| crystal | space group | case | method | remark | result |
|---|---|---|---|---|---|
| gaseous SnF2I⁻ | - | singlet, anion of: difluoroiodotin | ωB97X-D3(BJ) | - | stockholder (Hirshfeld) charge on Sn 0.20 e; Hirshfeld (stockholder) charge of each F atom -0.39 e; stockholder (Hirshfeld) charge on I -0.42 e |
| AlN(10-10) slab with a single H adsorbed on every top-layer N and a single NH2 on every top-layer Al | - | band of the N-H stretch of weakly hydrogen-bonded NH bonded to three Al (2 modes per cell) at the reacting site before the step N-H* + HfCl4 → N-HfCl3* + HCl, in-plane cell area of 0.9 nm² | r²SCAN+rVV10 | - | average interatomic distance in the bonds that stretch 1.029 Å; Cartesian harmonic force constant k coupling the two atoms along their bond 36.0 eV/Å²; d_HB(H···N) 2.24 Å |
| prereaction complex for SiCl3(CH2CH2CH3)(g) + Si(NH2)3(g) → SiCl2(CH2CH2CH3)(g) + SiCl(NH2)3(g) | - | doublet; second reactant: a molecular model of a K centre, which is a threefold Si with an unpaired electron; surface modeled: silicon nitride | ωB97M-V//ωB97X-D3(BJ) | not checked against measurements | H(298 K) − ΣH(free reactants, 298 K) -20.0 kJ/mol |
| interstitial Cl in amorphous Ga-Zn-O with an Ga/Zn atomic ratio of 1/2 | - | site that at charge -1 holds Cl as chloride bridging three Zn cations at 2.41, 2.42 and 2.47 Å, Fermi energy at the conduction band bottom, half of one Cl2 molecule as reference | DD-PBE0 | a learned potential made the glass; not checked against measurements; one site in one model | E_f (q = -1) -2.34 eV |
| Zr–O bond cleavage by H3PO4 in the zirconium silicate cluster model Zr(OH)3-OSi(OH)3 in aqueous solution | - | extra explicit waters: 3, etchant: 1 M, path: new group binds to the metal first | PBE0-D3(BJ)/SMD//B3LYP-D4 | this method missed its lab check; the metal has fewer neighbors than in many solids, so may react far more easily than its film; the metal may hold too few waters; ωB97M-V's barriers on metals are below measured ones; forms with a further bridge, which can be much lower, were left out | Gibbs energy of activation at 25 °C taken as the largest increase from the reactants or any preceding minimum 48.9 kJ/mol; log10(k_Eyring/s⁻¹) per bond at 25 °C with 1 mol/L etchant 4.2 |
| amorphous 1:1:2 indium-gallium-zinc oxide | - | O atom (bonded to 2 In, 1 Ga and 1 Zn; 2.84 Å from the defect) at an O vacancy (charge +2; the missing O was bonded to 1 In, 1 Ga and 2 Zn; nearest metals Zn at 2.4 Å, In at 2.5 Å, Zn at 2.7 Å, Zn at 2.9 Å and Ga at 3.0 Å) | r2SCAN | not checked against measurements; a learned potential made the glass; includes a lasting rearrangement of the glass; without the cell's charged background, about 0.2 eV higher per unit of positive charge; with the core hole its sign may differ | initial-state chemical shift of the O 1s binding energy from its mean in the defect-free film 0.56 eV; change in the atom's initial-state O 1s binding energy on introducing the defect 0.50 eV |
| polar orthorhombic (Pca21) ZrO2 with Lu on 12.5% of the cation sites and compensating vacancies on 3.12% of the O sites | - | stress-free, one quasi-random Zr28Lu4O62 cell | r²SCAN+rVV10 | not checked against measurements | cell parameter a 5.254 Å; lattice constant b 5.098 Å; c-axis length 5.122 Å |
| β-Si3N4(0001) surface with 6.0 NH2 and 6.0 NH groups per nm² | - | C atom (bonded to 3 H and O; one of 4 alike) of intact adsorbed Hf(OMe)4, adsorbed at an areal density of 0.67/nm² | r²SCAN on r²SCAN+rVV10 geometries | - | ground-state partial charge on C from Bader analysis 0.54 e; Bader charge of C with the core hole (hole charge included) -0.53 e; adsorbate's uptake of Bader electrons in response to core ionisation (overstates the charge transfer) 0.08; max–min spread in initial-state C 1s chemical shifts among like atoms 0.17 eV |
| hydrogen-passivated silicon (110) surface outside the reaction site | - | reaction AsH3(g) → AsH2* + H* (dissociative adsorption) at two bonded surface atoms (bare Si and bare Si), A = 1.25 nm² per surface cell | r²SCAN+rVV10 | - | As-Si bond length of the newly formed bond in the product 2.39 Å; H-Si bond length of the newly formed bond in the product 1.50 Å |
| Si28B24N54C8H10 model of amorphous SiBCN with 8 at.% hydrogen | - | reaction B-N + H2O → B-OH + H-N of one molecule with one B-N bond, for one 1.43 Å B–N linkage taken as typical, its target B having 3 bonds to N and its leaving N bridging 3 B at 111° and 123° to the linkage, with the molecule at the site before reaction | r²SCAN+rVV10 | the glass is a bond-switching model | B–N distance (attacked atom to leaving atom) 1.43 Å; B–O_mol distance at the attacked B 3.61 Å; r(O_mol···H_transferred) 0.97 Å; N···H distance (leaving atom to transferred atom) 4.04 Å |
| Ni(acac)2 adsorbed on Ni/Si-terminated NiSi(111) | - | acac: acetylacetonate | r²SCAN+rVV10//rev-vdW-DF2 | the same calculation in rev-vdW-DF2 missed its lab check on binding energies; an adsorbed state has a lower form, perhaps behind a barrier | Gibbs free energy change on adsorption (harmonic) at 200 °C and 10 Pa -1.30 eV; Gibbs free energy change on adsorption (harmonic) at 300 °C and 10 Pa -0.97 eV; Gibbs free energy change on adsorption (harmonic) at 400 °C and 10 Pa -0.65 eV |
| CF3CHO* → CF3CO* + H* on Rh(211) | - | - | r²SCAN+rVV10//rev-vdW-DF2 | not checked against measurements; the slab's lower magnetic state isn't used | energy change of the surface reaction, each species adsorbed on its own -0.44 eV |
| BBB* → B2* + B* on the Si-terminated NiSi2(111) surface | - | - | optB88-vdW//rev-vdW-DF2 | the same calculation in rev-vdW-DF2 missed its lab check; the surface itself rearranges; the top lies below the separated reactants or products | energy barrier for the surface reaction from the adsorbed initial state 0.76 eV |
| rock-salt-structured MgO with Mg-site Be substitution (1 in 16 f.u.) | - | R3m, cell relaxed at zero pressure, pseudocubic frame with a ≤ b ≤ c | LDA | the same calculation in PBEsol on the r2SCAN+rVV10 structure missed its lab check | optical dielectric constant along the a axis 3.13; b-axis optical permittivity 3.13; optical permittivity ε_∞ along c 3.13 |
| one In atom on free-standing monolayer 1T-ZrS2 with two S vacancies, one in each face and as close as they can be | - | - | r²SCAN+rVV10 | this method missed its lab check; the empty opening is metastable | E_ads at the most favorable site, referenced to the isolated atom, positive for binding 2.31 eV; transition-state energy for penetration relative to the free atom -0.91 eV; E_f at the lowest-energy site (μ_In = bulk In) 0.34 eV; transition-state energy for passing through the sheet, relative to bulk In 1.73 eV; ΔE_min (ref. adatom on pristine sheet) 0.17 eV; energy at the through-sheet saddle point with respect to an adatom on the defect-free sheet 1.57 eV |
| transition state for the gas-phase ligand-exchange reaction SiHCl3 + SiH(CH3)3 → SiH2Cl2 + SiCl(CH3)3 | - | singlet reaction channel | ωB97X-D3(BJ) | - | breaking silicon–chlorine bond distance 2.35 Å; Mayer bond order of the breaking Si–Cl bond 0.67; breaking silicon–hydrogen bond distance 1.75 Å; Mayer bond order of the breaking Si–H bond 0.33; forming Si–H bond length 1.54 Å; MBO of the forming Si–H bond 0.60 |
| gas-phase dissociation SMe → H2CS + H | - | parent molecule: methanethiyl radical | ωB97M-V//ωB97X-D3(BJ) | not checked against measurements | BDE(0 K) 2.23 eV |
| gas-phase reaction AlH2F → AlH2 + F | - | - | RPBE//PBE0-D3(BJ) | not checked against measurements | ΔH_r(T = 298 K) 629.6 kJ/mol |
| 2H-tungsten diselenide | P63/mmc | B_W | r²SCAN+rVV10 with HSE06 band edges | such peaks were too low in GaN; this method missed its lab check on levels | PL band maximum ħω_max for radiative capture of a CBM electron in charge state 0 0.79 eV |
| interfacial boron interstitial in coincidence-matched Al3Sc(111)/TiN(111) with the TiN slab terminated by Ti | - | interfacial solute density of one atom per 0.87 nm², 1:4 surface cells in coincidence at 0°, TiN side strained by -3.4% and -3.4% | PBEsol | not checked against measurements; an idealized interface, with no sites tried inside the TiN | segregation energy at the most stable site, relative to an interstitial site in bulk Al3Sc (negative = favourable) -0.50 eV |
| SnCl4 on α-quartz SiO2(0001) with 9.7 geminal silanols per nm² | - | molecularly adsorbed at 0.70 per nm² | r²SCAN+rVV10 | - | slab deformation energy 0.25 eV; E_def(adsorbate) 0.32 eV; E_int between the deformed adsorbate and surface -1.22 eV; non-local van der Waals contribution to the adsorption energy -0.38 eV; adsorption ΔZPE 0.02 eV; maximum harmonic frequency of the adsorbate 380 1/cm |
| molybdenum phosphide | P-6m2 | freestanding 1.75 nm thick membrane with (0001) surface orientation, made, 11-atomic-layer slab, Mo termination on both surfaces, ordered H overlayer adsorbed on the upper one at a coverage of 5.5 atoms/nm² | RPBE on rescaled r²SCAN geometries | this method missed its lab check on elements' work functions | mean work function φ (upper and lower surfaces) 3.99 eV |
| tin atom replacing molybdenum next to a missing sulfur atom in a free-standing 2H-MoS2 monolayer | - | - | HSE06 | a lower bound, as the guest's own compounds aren't counted; not checked against measurements | formation energy of the neutral defect (Mo-rich, Sn from α-Sn) 5.95 eV; formation energy of the neutral defect (S-rich, Sn from α-Sn) 4.49 eV |
| CH2N(ads) → HCN(ads) + H(ads) on CoAl(110) with mixed Al/Co termination | - | - | r²SCAN+rVV10//rev-vdW-DF2 | not checked against measurements; the slab's lower magnetic state isn't used | energy change of the surface reaction, each species adsorbed on its own -0.55 eV |
| Janus 2H WSSe monolayer (no substrate) with substitutional Nb_W | - | - | dielectric-dependent range-separated hybrid r²SCAN | a charge is only barely stable | favored charge state with the Fermi energy at the gap centre -1 e; highest stable charge state 1 e; lowest thermodynamically stable charge state -1 e |
| clean (001) face of TiSi2 in the C54 structure | - | C atom (bonded to 2 H and 2 C) of intact adsorbed EtCOOH, adsorbed at an areal density of 0.64/nm² | r²SCAN ΔSCF on r²SCAN+rVV10 geometries | its lab check passed, but had no case like this; the thin slab distorts; the surface is metastable, as it has a lower form; a bond of the surface opens | C 1s XPS peak position on a Fermi-referenced binding-energy scale calibrated with one measured line 285.70 eV |
| wurtzite gallium nitride | P63mc | Li_Ga, charge 0, spin 1, about Cs symmetry, nucleus: Li with 4 N at 1.91 to 2.33 Å, part of the defect, 2.25 Å from the atom with the most spin | HSE06 | - | site-projected net spin of p character (PAW sphere) 0.006 electrons |
| bare (110) face of molybdenum | - | reaction MeSO3H → O3SMe* + H* (by O-H scission; MeSO3H = methanesulfonic acid), A = 1.12 nm² per cell | r²SCAN+rVV10 | not checked against measurements | energy change from isolated reactants to adsorbed products, surface annealed -3.54 eV |
| H in an interstitial site of the (114) symmetric tilt grain boundary about [1-10] in C11b WSi2 | - | most favorable interstitial site, 1 solute per 0.82 nm² of boundary | r2SCAN | not checked against measurements | interstitial segregation energy with respect to bulk WSi2 (negative if segregation is exothermic) -1.04 eV |
| disilicon dinitride oxide | Cmc21 | O_N-N_O, C1-symmetric defect with net charge 0 | HSE06 at r²SCAN's lattice | - | average distance between the defect N atom and 2 neighboring Si atoms 1.607 Å; average distance between the defect O atom and 2 neighboring Si atoms 1.732 Å |
| Al2Sr3Ge2 | Immm | r2SCAN-relaxed structure, a < b < c | LAK | - | Sharvin conductance per unit area through the (111) plane 0.215 ×10¹⁵ S/m² |
| neutral Cl atom interacting with a neutral Ba atom in vacuum | - | lowest electronic state found, head-on collision, vs. center-of-mass energy | scalar-relativistic MP2 | not checked against measurements | closest-approach distance at 1000 eV 0.593 Å; closest-approach distance at 3000 eV 0.4019 Å |